First-principles data

At the SG4 level, La3SnO2 in I4/mmm shows a DOS within ~0.4 eV of E$_F$ of 0.452 states/eV per atom.

According to r²SCAN, the (11$\bar{2}$0) facet of hexagonal cesium nickel bromide (CsNiBr$_3$) in P6$_3$/mmc (14.8 Å film) has a surface energy per unit area of 0.18 J/m2.